{"formula": "hydroxylated monoclinic ZrO2(-111), with 4.5 bridging OH per nm²", "case": "surface O atom (bonded to 3 Zr, and to Si of the adsorbate; 0.6 Å below the adsorbate-free surface's top heavy atom) beside intact adsorbed Si2Cl6, coverage 0.75 per nm²", "xc": "r2SCAN+rVV10", "remark": "partly dissociated, with a bond stretched by over 18%; a bond of the surface opens", "minimum O–Zr bond length [angstrom]": 2.30, "longest O-Zr bond distance [angstrom]": 2.51, "distance from surface O to the bonded Si atom of the adsorbate [angstrom]": 1.73}